Computed values

- Ti3MoAl2 in Cmmm, +3% biaxial strain in the (100) plane: PBEsol mean atomic volume 16.3 Å3/atom
- hexagonal PbTi4C3 in P6_3/mmc: r²SCAN formation energy per atom -0.89 eV per atom
- monoclinic RbAsH4 in C2: r²SCAN average electron effective mass 0.48 m_0
- orthorhombic HfCs2O3 in Cmce: r²SCAN ε(0) 9.6
- tetragonal Zr4CN in I-4m2: N12 mean atomic volume 16.4 Å3/atom
- ScY6GaN8 in P3m1: SevenNet-0+D3(BJ) (machine-learned potential) second-order elastic constant C44 73.12 GPa, Poisson's ratio νH in the Hill approximation 0.361, polycrystalline longitudinal elastic wave velocity vl 6.274 km s⁻¹, S-wave velocity of the polycrystalline material 2.926 km s⁻¹, elastic Debye temperature θD 389.6 K
- tetragonal Lu5Se4P in I4/mmm: LDA (remark: doubtful: it includes the strain energy of another functional's geometry) formation energy per atom -1.69 eV per atom
- YSc2Si4 in Immm: r²SCAN bulk modulus 104 GPa
- cubic PbFeBa2O6 in Fm-3m, at 3 GPa: LDA+U+SOC (remark: not the ground state) total magnetic moment per atom 0.40 μB per atom
- monoclinic TiCsSe2 in C2/c, -3% biaxial strain in the (100) plane, other dimensions held: LAK largest atomic spin magnetic moment 0.882 Bohr magnetons
- trigonal Ga7Nb10 in P-31m: r²SCAN+SOC density of electronic states g(E) within roughly 0.4 eV on either side of the Fermi level 0.476 states/eV per atom
- rhombohedral IrCsF6 in R-3m: PBEsol+SOC largest atomic spin magnetic moment 0.689 Bohr magnetons, largest orbital moment magnitude on any atom 0.266 Bohr magnetons
- rhombohedral CB4Cl6O in R3m, +4.5% shear strain between [0001] and [11-20]: PBEsol+D3(BJ) (remark: doubtful: the result may have an error that comes from the set-up or the analysis) average electron effective mass 3.04 m_0
- Au7Si2 in P-3m1: PBEsol mean atomic volume 16.7 Å3/atom
- triclinic C5H9NSe3S in P1: HSE06+D3 calculated minimum direct energy gap 2.654 eV
- trigonal In4NP2Sb in P3m1: r²SCAN density of electronic states g(E) within roughly 0.2 eV on either side of the Fermi level 0.111 states/eV per atom